First-principles data

We ran r²SCAN+rVV10 on a (100)-oriented As1 In4 P3 surface in Amm2 and found that its E_surf is 0.80 J m-2.